DFT results

crystal	space group	case	method	cell volume per atom [Å³ per atom]
YBaCuRuO5	P4mm	+1.6% biaxial strain in the (001) plane	PET-OMat-S (machine-learned potential)	13.5